Sb on the Al site in zinc-blende aluminium phosphide (q = +2, n_def = 1 × 10²⁰ cm⁻³, no scattering by free carriers) was studied in PBEsol (partly with r²SCAN force constants) + T-matrix and Boltzmann transport (remark: the same calculation in r2SCAN missed its lab check on dopants that give free carriers; the defect's scattering is probably a little low), where its mean phonon-defect scattering rate (1 THz) equals 0.70 ns⁻¹, its mean phonon-defect scattering rate (1.5 THz) equals 5.8 ns⁻¹, its mean phonon-defect scattering rate (2 THz) equals 44 ns⁻¹, its mean phonon-defect scattering rate (3 THz) equals 120 ns⁻¹, its mean phonon-defect scattering rate (4 THz) equals 89 ns⁻¹ and its mean phonon-defect scattering rate (6 THz) equals 50 ns⁻¹. Within r²SCAN + T-matrix and Boltzmann transport, La on the In site in bixbyite indium(III) oxide (In site with C2 symmetry, neutral charge state, defect concentration 1 × 10²⁰ cm⁻³) (remark: this method missed its lab check) is found to have a mean phonon-defect scattering rate (0.5 THz) of 0.023 ns⁻¹, a mean phonon-defect scattering rate (1 THz) of 0.42 ns⁻¹, a mean phonon-defect scattering rate (1.5 THz) of 3.7 ns⁻¹, a mean phonon-defect scattering rate (2 THz) of 36 ns⁻¹, a mean phonon-defect scattering rate (3 THz) of 50 ns⁻¹ and a mean phonon-defect scattering rate (4 THz) of 35 ns⁻¹. Ba on the Ga site in zinc-blende gallium(III) arsenide (F-43m) (charge state -1, off-center Ba, free-carrier scattering neglected, defect concentration 1×10²⁰ cm⁻³) was studied in r²SCAN + T-matrix and Boltzmann transport (remark: this method missed its lab check on dopants that give free carriers; the defect's scattering is probably a little low; rough, as an atom is too loosely held to be harmonic), where its mean phonon-defect scattering rate (0.5 THz) equals 3.7 ns⁻¹, its mean phonon-defect scattering rate (1 THz) equals 12 ns⁻¹, its mean phonon-defect scattering rate (1.5 THz) equals 110 ns⁻¹, its mean phonon-defect scattering rate (2 THz) equals 100 ns⁻¹, its mean phonon-defect scattering rate (3 THz) equals 74 ns⁻¹ and its mean phonon-defect scattering rate (4 THz) equals 28 ns⁻¹. Within PBEsol (partly with r²SCAN force constants) + T-matrix and Boltzmann transport, Fe on the Ga site in monoclinic gallium(III) oxide (Ga_oct site, q = 0, total spin moment 5 μB per defect, 1×10²⁰ defects cm⁻³) (remark: the same calculation in r2SCAN missed its lab check; leaves out scattering by the defect's spin or reorientation; the change in the bonds probably reaches beyond the atoms calculated) is found to have a mean phonon-defect scattering rate (1.5 THz) of 0.086 ns⁻¹, a mean phonon-defect scattering rate (2 THz) of 0.27 ns⁻¹, a mean phonon-defect scattering rate (3 THz) of 1.3 ns⁻¹, a mean phonon-defect scattering rate (4 THz) of 4.6 ns⁻¹ and a mean phonon-defect scattering rate (6 THz) of 3.5 ns⁻¹. Ta on the Zn site in rhombohedral indium gallium zinc oxide (R3m) (modeled as ordered, q = +3 defects at 1E20/cm³, no phonon scattering by electrons or holes) was studied in r²SCAN + T-matrix and Boltzmann transport (remark: this method missed its lab check on dopants that give free carriers; the defect's scattering is probably a little low; the real, disordered material conducts heat much less well), where its mean phonon-defect scattering rate (0.5 THz) equals 0.11 ns⁻¹, its mean phonon-defect scattering rate (1 THz) equals 2.2 ns⁻¹, its mean phonon-defect scattering rate (1.5 THz) equals 19 ns⁻¹, its mean phonon-defect scattering rate (2 THz) equals 210 ns⁻¹, its mean phonon-defect scattering rate (3 THz) equals 93 ns⁻¹ and its mean phonon-defect scattering rate (4 THz) equals 100 ns⁻¹. Pt on the Si site in 3C-silicon carbide (q = +2, n_def = 1 × 10²⁰ cm⁻³, no scattering by free carriers) was studied in r²SCAN + T-matrix and Boltzmann transport (remark: this method missed its lab check on dopants that give free carriers; the defect's scattering is probably a little low), where its mean phonon-defect scattering rate (2 THz) equals 5.3 ns⁻¹, its mean phonon-defect scattering rate (3 THz) equals 250 ns⁻¹, its mean phonon-defect scattering rate (4 THz) equals 320 ns⁻¹, its mean phonon-defect scattering rate (6 THz) equals 58 ns⁻¹, its mean phonon-defect scattering rate (8 THz) equals 70 ns⁻¹ and its mean phonon-defect scattering rate (12 THz) equals 89 ns⁻¹. Within HSE06 (partly with r²SCAN force constants) + T-matrix and Boltzmann transport, Mn on Si's site in diamond cubic Si (Fd-3m) (neutral, 3 unpaired electrons, 1e20 defects/cm³) (remark: the same calculation in r2SCAN missed its lab check; leaves out scattering by the defect's spin or reorientation; rough, as its electronic state depends on the k-points) is found to have a mean phonon-defect scattering rate (1 THz) of 5.0 ns⁻¹, a mean phonon-defect scattering rate (1.5 THz) of 94 ns⁻¹, a mean phonon-defect scattering rate (2 THz) of 630 ns⁻¹, a mean phonon-defect scattering rate (3 THz) of 310 ns⁻¹, a mean phonon-defect scattering rate (4 THz) of 160 ns⁻¹ and a mean phonon-defect scattering rate (6 THz) of 140 ns⁻¹. Interstitial Li in cubic carbon (Fd-3m) (q = +1, n_def = 1 × 10²⁰ cm⁻³, no scattering by free carriers) was studied in r²SCAN + T-matrix and Boltzmann transport (remark: this method missed its lab check on dopants that give free carriers), where its mean phonon-defect scattering rate (4 THz) equals 0.051 ns⁻¹, its mean phonon-defect scattering rate (6 THz) equals 0.27 ns⁻¹, its mean phonon-defect scattering rate (8 THz) equals 0.93 ns⁻¹, its mean phonon-defect scattering rate (12 THz) equals 6.0 ns⁻¹, its mean phonon-defect scattering rate (16 THz) equals 28 ns⁻¹ and its mean phonon-defect scattering rate (24 THz) equals 86 ns⁻¹. Gd on the Mg site in rock-salt magnesia (q = +1, n_def = 1 × 10²⁰ cm⁻³, no scattering by free carriers) was studied in HSE06 (partly with r²SCAN force constants) + T-matrix and Boltzmann transport (remark: the same calculation in r2SCAN missed its lab check on dopants that give free carriers; the defect's scattering is probably a little low), where its mean phonon-defect scattering rate (2 THz) equals 3.9 ns⁻¹, its mean phonon-defect scattering rate (3 THz) equals 52 ns⁻¹, its mean phonon-defect scattering rate (4 THz) equals 450 ns⁻¹, its mean phonon-defect scattering rate (6 THz) equals 93 ns⁻¹, its mean phonon-defect scattering rate (8 THz) equals 110 ns⁻¹ and its mean phonon-defect scattering rate (12 THz) equals 200 ns⁻¹. Within r²SCAN + T-matrix and Boltzmann transport, Ge on the Al site in corundum (aluminum oxide) (charge state -3, off-center Ge, free-carrier scattering neglected, defect concentration 1×10²⁰ cm⁻³) (remark: this method missed its lab check on dopants that give free carriers; the defect's scattering is probably a little low) is found to have a mean phonon-defect scattering rate (2 THz) of 5.9 ns⁻¹, a mean phonon-defect scattering rate (3 THz) of 240 ns⁻¹, a mean phonon-defect scattering rate (4 THz) of 310 ns⁻¹, a mean phonon-defect scattering rate (6 THz) of 370 ns⁻¹, a mean phonon-defect scattering rate (8 THz) of 280 ns⁻¹ and a mean phonon-defect scattering rate (12 THz) of 300 ns⁻¹. As on the Ga site in α-gallium(III) nitride (charge q = 0, n_def = 1×10²⁰ cm⁻³) was studied in r²SCAN + T-matrix and Boltzmann transport (remark: this method missed its lab check), where its mean phonon-defect scattering rate (1 THz) equals 0.13 ns⁻¹, its mean phonon-defect scattering rate (1.5 THz) equals 0.82 ns⁻¹, its mean phonon-defect scattering rate (2 THz) equals 3.7 ns⁻¹, its mean phonon-defect scattering rate (3 THz) equals 67 ns⁻¹, its mean phonon-defect scattering rate (4 THz) equals 69 ns⁻¹ and its mean phonon-defect scattering rate (6 THz) equals 54 ns⁻¹. Within r²SCAN + T-matrix and Boltzmann transport, Be on Al's site in AlSb (F-43m) (charge -1, no free-carrier scattering, 1e20 defects/cm³) (remark: this method missed its lab check on dopants that give free carriers; the defect's scattering is probably a little low) is found to have a mean phonon-defect scattering rate (0.5 THz) of 0.0037 ns⁻¹, a mean phonon-defect scattering rate (1 THz) of 0.091 ns⁻¹, a mean phonon-defect scattering rate (1.5 THz) of 1.1 ns⁻¹, a mean phonon-defect scattering rate (2 THz) of 8.2 ns⁻¹ and a mean phonon-defect scattering rate (3 THz) of 19 ns⁻¹.